First-principles data

Sc2TcCu in Pmma, orthorhombic; r²SCAN; net spin moment: 0.00 μB/atom
Nb2VO4 in Pbcn, orthorhombic; r2SCAN+U; net spin moment: 0.00 μB/atom
NaSi2As3 in Cc, monoclinic; r²SCAN; net spin moment: 0.00 μB/atom
Zr2CBr2 in P-3m1, trigonal; r2SCAN+D4; net spin moment: 0.00 μB/atom
Ru2SiO4 in Fd-3m, cubic; r2SCANh; net spin moment: 0.00 μB/atom
Li2Mg12ScAlO16 in P4/mmm, tetragonal; r2SCAN+rVV10; net spin moment: 0.00 μB/atom
MgMo2N3 in P63/mmc; r²SCAN; net spin moment: 0.00 μB/atom
Zn2MnO3 in Cmc2_1, orthorhombic; HSE06+D3; net spin moment: 0.00 μB/atom
Sr2AuP in Fm-3m, cubic; r2SCAN+rVV10; net spin moment: 0.00 μB/atom
CaLaIn6 in Fm-3m; r²SCAN; net spin moment: 0.00 μB/atom
Ni2AlSi3 in I-42d, tetragonal; r²SCAN; net spin moment: 0.00 μB/atom
TiMoRe2 in R3m; r²SCAN; net spin moment: 0.00 μB/atom